Calculated properties

trigonal ordered ZnS₀.₂₅Se₀.₂₅Te₀.₅ (P3m1, No. 156) was studied in PBEsol+D3(BJ), where its volume equals 24 Å³/atom.